Computed values

[r2SCAN meta-GGA] wurtzite GaN alloyed with Y at 8.33% of the cation sites, (0001) film at -2% biaxial strain, one quasi-random Ga44Y4N48 cell, single domain (remark: not checked against measurements): elastic constant C11 = 345 GPa, elastic constant C12 = 156 GPa, elastic constant C13 = 117 GPa, elastic constant C33 = 366 GPa, elastic constant C44 = 80 GPa
[r2SCAN meta-GGA] F on O's site in amorphous In-Zn oxide (In:Zn = 1:1), charge +1, as a fluoride ion, with F bonded to Zn at 2.07 Å, In at 2.21 Å, In at 2.65 Å (remark: a learned potential made the glass): highest harmonic wavenumber of the defect's atoms, with the host held = 316 cm-1, Bader charge of that F = -0.80 e
[PBEsol + Landauer transport] Ru replacing Al at an asymmetric grain boundary of CsCl-type RuAl (Σ = 75, boundary planes (3 -4 0) and (2 -11 10), misorientation angle 52.2°), lowest arrangement found, 5.99 antisite atoms per nm² (remark: the same calculation in r2SCAN missed its lab check on pure metals' clean boundaries; without spin, though a magnetic state lies lower): specific resistance = 1.63 fΩ m², mean electron reflection probability (incident from the (3 -4 0) grain) = 68.9 %, mean electron reflection probability (incident from the (2 -11 10) grain) = 69.0 %, Landauer conductance per area = 0.4234 ×10¹⁵ S/m²
[HSE06 on r2SCAN+rVV10 geometries] unsupported (101) nanosheet comprising 5 cationic layers of orthorhombic Pbcn-Hf0.5Zr0.5O2, indexed on a 4.9 × 5.7 × 5.2 Å cell, Hf and Zr in alternate planes, bare (remark: this method missed its lab check; it may have no barrier to the lower form; only metastable; the k-mesh can miss a band edge): ionisation energy (from the bulk band edge, face with the higher vacuum level) = 7.63 eV, ionisation energy (from the bulk band edge, face with the lower vacuum level) = 7.24 eV
[PBEsol on r2SCAN+rVV10 geometries] interstitial proton attached to O at the 180° domain wall lying in the (100) plane of the polar o-phase (Pca2₁) of ZrO2, with the tetragonal pattern reversed and the polar layers in register, charge +1, defect at (0.25, 0.75, 0.25) of the non-polar parent's cell, 3-fold O site, one defect per 51 Å² of wall, wall moving with oxygen crossing the cation plane (remark: not checked against measurements): barrier for the same area of wall without the defect = 0.086 eV
[r2SCAN+rVV10] Co (0001), bare, reaction HfCl4 → HfCl3* + Cl* at a full inhibitor layer of 3-hexyne (bound by hexyne → C6H9* + ½ H2; 3.4 per nm²), less one molecule per cell,, 1.47 nm² cell: reacting Hf-Cl distance at the transition state = 3.00 Å, reacting Cl-Co distance at the transition state = 2.27 Å
[PBEsol on rescaled r2SCAN geometries] molybdenum (Mo) [No. 229], suspended 0.75 nm diameter [100]-oriented nanowire, 9 atoms per repeat (remark: functionals differ widely on its moments): density of states at the Fermi level = 1.45 states/(eV atom)
[LAK on r2SCAN geometries] amorphous InGaZnO_x (In/Ga/Zn molar ratio 1/1/4), Zn atom (bonded to 4 O; 3.91 Å from the defect) at interstitial H (charge +1; as a hydroxyl; nearest metals Zn at 2.5 Å, In at 2.6 Å, Ga at 2.7 Å, In at 2.8 Å and Zn at 2.9 Å) (remark: such values missed their lab check; a learned potential made the glass): quadrupole coupling C_Q of ⁶⁷Zn = -18.0 MHz
[PBEsol at r2SCAN's lattice] low quartz (silicon(IV) oxide), Ge–P complex (Ge(Si)–P(Si)), charge +1, C1 symmetry: mean distance from P to 4 O neighbours (for the defect's P) = 1.542 Å
[r2SCAN meta-GGA] platinum monosilicide (PtSi) [No. 62], suspended (100)-oriented film, 1.12 nm in thickness,, 16 atomic layers, both faces Si-terminated and cut 0.96 Å above the next Pt layer, 300 K, current along [010] (remark: not checked against measurements): ballistic conductance per width = 6.12 G₀/nm, ballistic conductance per cross-sectional area = 0.423 ×10¹⁵ S/m², ratio to the bulk's ballistic conductance per area = 0.984, ratio to the bulk's conductivity (at the same constant relaxation time) = 0.945
[transition-state theory on r2SCAN+rVV10] Si(100)-(2×1) with one Si–OH and one Si–H per dimer and all Si–OH sites along the same edge of the row, reaction OH* + aniline → NHPh* + H2O, 1.18 nm² cell, gas at 10 Pa (remark: not checked against measurements; with estimated vibrations): Arrhenius activation energy of desorption of the gaseous product (250 °C) = 0.59 eV, log10 of the prefactor of desorption of the gaseous product in s⁻¹ (250 °C) = 16.6, log10 of the rate constant of desorption of the gaseous product in s⁻¹ (250 °C) = 10.9
[ωB97X-D3(BJ)] gaseous Co(OH)⁻, quartet, anion of: hydroxocobalt: zero-point energy = 0.308 eV
[binary-encounter-Bethe (BEB) theory on Hartree-Fock orbitals with an ωB97M-V threshold] gaseous TeCl3, name: tellurium trichloride (remark: not checked against measurements): total electron-impact ionization cross section at 70 eV = 13.6 Å², total electron-impact ionization cross section at 100 eV = 12.9 Å², total electron-impact ionization cross section at 200 eV = 9.81 Å², total electron-impact ionization cross section at 500 eV = 5.56 Å², total electron-impact ionization cross section at 1000 eV = 3.32 Å²
[r2SCAN meta-GGA] a-Ga-Zn-O (cation ratio Ga:Zn = 1:2), O atom (bonded to 1 Ga and 2 Zn; 3.09 Å from the defect) at an O vacancy (charge 0; the missing O was bonded to 1 Ga and 2 Zn; nearest metals Zn at 1.4 Å, Ga at 1.5 Å, Zn at 2.2 Å, Ga at 3.2 Å and Ga at 3.5 Å) (remark: such values missed their lab check; a learned potential made the glass): quadrupole coupling C_Q of ¹⁷O = -3.01 MHz, field-gradient asymmetry η = 0.85
[HSE06 + Boltzmann transport with a constant relaxation time] ditungsten nitride (W2N) [No. 141], r2SCAN structure (remark: the same calculation in r2SCAN missed its lab check on Hall coefficients for a constant mean free path; the lattice has imaginary phonons at 295 K in one or more functionals): ordinary weak-field Hall coefficient at 295 K (negative if electron-like) (field along a) = -2.30 ×10⁻¹⁰ m³/C, ordinary weak-field Hall coefficient at 295 K (negative if electron-like) (field along c) = -1.37 ×10⁻¹⁰ m³/C, ordinary weak-field Hall coefficient at 295 K (negative if electron-like) (averaged over directions) = -1.99 ×10⁻¹⁰ m³/C
[harmonic transition-state theory on optB88-vdW//rev-vdW-DF2] *AlI3 → *AlI2 + *I on the Al/Co-terminated CoAl(110) facet (remark: the same calculation in rev-vdW-DF2 missed its lab check on barriers; it probably has a faster way to split): log10 of the reaction probability per collision from the gas (300 °C) = 0.0
[r2SCAN meta-GGA] Al3YN4 [No. 8], interstitial C atom (C(i)), an ordered alloy: distance from the C atom to its nearest neighbour, N (charge +4) = 1.22 Å, distance from the C atom to its nearest neighbour, N (charge +2) = 1.33 Å, distance from the C atom to its nearest neighbour, N (charge +1) = 1.23 Å, distance from the C atom to its nearest neighbour, N (charge 0) = 1.32 Å, distance from the C atom to its nearest neighbour, N (charge -1) = 1.40 Å, distance from the C atom to its nearest neighbour, N (charge -2) = 1.50 Å
[PBE0-D3(BJ)//ωB97X-D3(BJ)] gas-phase electron-impact dissociative ionization Pt(OH) + e⁻ → OH⁺ + Pt + 2e⁻ (remark: not checked against measurements; a ground state's spin is unsure): thermochemical threshold energy at 0 K = 15.91 eV
[RPBE-D3//r2SCAN+rVV10] O2 adsorbed on hydroxylated α-Al2O3(0001), with 15.3 bridging OH per nm², coverage 0.73 per nm², intact (remark: not checked against measurements): adsorption energy (negative if bound) = -0.13 eV
[rev-vdW-DF2] dissociation of adsorbed C2H2 into 2 adsorbed CH on the Si-terminated TaSi2(10-12) surface (remark: this method missed its lab check): activation barrier from the adsorbed reactant = 0.76 eV, energy of the transition state relative to the gas-phase reactant = -1.87 eV
[r2SCAN+rVV10] Si3N4 in non-crystalline form, reaction Si-N + HF → Si-F + H-N of one molecule with one Si-N bond, lowest found in a search over such bonds (remark: this method missed its lab check on reaction energies; a learned potential made the glass; the attacked bond doesn't fully break): reaction energy (from the free gas and the empty glass, negative if favourable) = -2.05 eV
[scalar-relativistic MP2] isolated neutral O–Te atom pair, lowest electronic state found, head-on collision, by centre-of-mass energy (remark: not checked against measurements): distance of closest approach (at 1 eV) = 1.440 Å, distance of closest approach (at 3 eV) = 1.397 Å, distance of closest approach (at 10 eV) = 1.295 Å, distance of closest approach (at 30 eV) = 1.145 Å, distance of closest approach (at 100 eV) = 0.925 Å, distance of closest approach (at 300 eV) = 0.689 Å
[CCSD(T)//ωB97X-D3(BJ)] protolytic elimination of CH4 from AlH(CH3)2 + CH3OH to form AlH(CH3O)(CH3) in the gas phase: reaction enthalpy at 298 K = -147.2 kJ/mol
[ωB97M-V//ωB97X-D3(BJ)] gas-phase dissociative electron attachment e⁻ + Hf(OMe)4(NHMe2) → Hf(OMe)3(NHMe2)⁻ + OCH3 (remark: not checked against measurements): thermochemical threshold energy at 0 K = 5.22 eV
[r2SCAN meta-GGA] copper (Cu) [No. 225], Ti_Cu + O_i defect complex, 108-site supercell (remark: not checked against measurements; only an order of magnitude, with no vibrational entropy): log10 of the equilibrium pairing constant (the pairs' concentration over the product of the lone atoms', all per host atom, in dilute solution at 100 °C) = 18.7, log10 of the equilibrium pairing constant (the pairs' concentration over the product of the lone atoms', all per host atom, in dilute solution at 400 °C) = 10.7
[B2GP-PLYP-D3(BJ)//ωB97X-D3(BJ)] gas-phase dissociative electron attachment e⁻ + V(NMe2)3 → V(NMe2)2 + NMe2⁻ (remark: not checked against measurements): thermochemical threshold energy at 0 K = 2.73 eV
[r2SCAN meta-GGA] Cl substituting for Ni at the metastable form of the coincidence interface of NiAl(110) with N-terminated wurtzite AlN(000-1), most stable site, one solute atom per 0.93 nm², matched at 8:11 surface cells, rotated by 12.4°, AlN strained by 3.7% and -2.7% (remark: an idealized interface, with no sites tried inside the AlN; the clean interface may be only metastable): shortest Cl-Al distance from the solute = 2.25 Å, shortest Cl-Ni distance from the solute = 2.27 Å, shortest Cl-N distance from the solute = 2.82 Å, Bader charge of the Cl solute = -0.88 e, Voronoi volume of the Cl solute = 16.0 Å³
[ωB97M-V//ωB97X-D3(BJ)] gaseous [AlI3]2, name: aluminium triiodide dimer: I 5p share of the extra electron's orbital in the rearranged anion = 55 %, Al 3p share of the extra electron's orbital in the rearranged anion = 23 %, Al 3s share of the extra electron's orbital in the rearranged anion = 12 %, share of the extra electron's orbital in the rearranged anion that lies outside the free atoms' occupied shells = 9 %, root-mean-square radius of the extra electron's orbital in the rearranged anion = 2.7 Å
[r2SCAN+rVV10] short-circuited Ru(0001)/Hf0.5Zr0.5O2(111)/Ru(0001) capacitor with a polar Pca2_1 film, 6 cation planes thick, ordered alloy, hcp Ru strained to fit the film, abrupt single-domain model, polarization counted from cubic fluorite, with 1 O added for each outermost cation at its top interface, polarized toward the top interface, at the interface that the polarization points away from (remark: not checked against measurements): distance from the film's outermost cations to the electrode's first plane = 2.90 Å, buckling of the electrode's first plane = 0.17 Å, Bader charge of the nearer half of the electrode = 1.48 e/nm², mean Bader charge of the film's outermost O = -1.24 e, greatest height of the film's O beyond its outermost cations = 1.00 Å
[B3LYP-D4/C-PCM] second intermediate in the aqueous cleavage of the Ge-O bond of GeCl3-OGeH3 (a cluster model of GeO2) by H2O2 (keeping its O-O bond), 3 further explicit waters, etchant at 1 mol/L, associative path; at this point: adduct: Ge-O distance (bond to the leaving group) = 1.790 Å
[r2SCAN+rVV10] Pt_3/O-TiN(111) (full O layer on the next N sites), lowest flat-lying form (remark: an idealized termination): shortest Pt-Pt distance within the cluster = 2.44 Å, shortest distance to a surface O atom = 2.01 Å, net Bader charge on the cluster = 0.39 e, net Hirshfeld spin moment on the cluster = 1.7 μB, adhesion energy against the free cluster frozen in this shape (positive if bound) = 2.09 eV
[r2SCAN meta-GGA] underdense amorphous InGaZnO4 of density 5.24 g/cm³, O atom (bonded to 1 In and 2 Ga; 3.73 Å from the defect) at interstitial H (charge +1; as a hydroxyl; nearest metals Ga at 2.4 Å, Zn at 2.4 Å, In at 3.1 Å, Ga at 3.3 Å and Ga at 3.3 Å) (remark: such values missed their lab check; a learned potential made the glass): quadrupole coupling C_Q of ¹⁷O = 5.60 MHz, field-gradient asymmetry η = 0.39